Task: estimate the PBE0-D3(BJ) result for gaseous Ta(NtBu)(OMe)3.
Answer: Ta-N distance (centre to ligand) 1.767 Å, Ta-O distance (centre to ligand) 1.894 Å, intrinsic atomic orbital charge on the central Ta 1.61 e and Bader charge on the central Ta 2.75 e